First-principles data

crystal  space group  system  functional  remark  result
trigonal RuCuF$_{6}$  P$\bar{3}$1c, No. 163  in the RuAgF$_{6}$ lattice  DFT-PBEsol  -  magnetic moment 0.38 μB per atom
monoclinic Bi$_{3}$SbS$_{3}$  P2$_{1}$/m, No. 11  +2% biaxial strain in (100), no Poisson relaxation  revM06  -  calculated bandgap 2.30 eV
tetragonal BaAgSbO$_{4}$  P$\bar{4}$2c, No. 112  -  DFT-r2SCAN  -  mass per unit volume 4.443 g/cm^3; average nearest-neighbor distance 2.058 Å; lattice parameter a 5.791 Å; unit-cell edge length c 9.607 Å; average nearest-neighbor distance at the 4-coordinate Sb site 1.889 Å
orthorhombic Li$_{2}$BaPH  Cmcm, No. 63  -  SevenNet-0 (machine-learned potential)  -  bulk modulus B 37 GPa
orthorhombic Zr$_{6}$FeCd$_{5}$  Immm, No. 71  pressurized to 2 GPa  OFR2  -  calculated bandgap 0.00 eV
tetragonal CaIr$_{2}$Sn$_{7}$  I4/mmm, No. 139  -  optB88-vdW  doubtful: it includes the strain energy of another functional's geometry  E$_{form}$ -0.28 eV per atom
AuAg2Sn4  C2/m  +3% biaxial strain in the (001) plane, other dimensions held  DFT-r2SCAN  -  density of states N(E) averaged over approximately E$_{F}$ ± 0.2 eV 0.407 states/eV per atom; E(ε) − E(0) 18.13 meV per atom; average in-plane normal stress (+ tensile, − compressive) 3.803 GPa
ZnS2C2Te6F6  R-3  -  SevenNet-0 (machine-learned potential)  doubtful: it includes the strain energy of another functional's geometry  E$_{form}$ -0.71 eV per atom